Ti3Ag3Pt2 in R-3m, rhombohedral, 2:2 superlattice; DFT-r2SCAN (remark: doubtful); density of states within about 0.4 eV of the Fermi level 0.895 states/eV per atom
orthorhombic chromium monoboride; BEEF-vdW; density of states within about 0.4 eV of the Fermi level 0.698 states/eV per atom
ruthenium dinitride (RuN2) in Pnnm, orthorhombic; LAK; density of states within about 0.4 eV of the Fermi level 0.415 states/eV per atom
YCoFeGe2 in I-4m2, tetragonal; LAK; density of states within about 0.4 eV of the Fermi level 0.545 states/eV per atom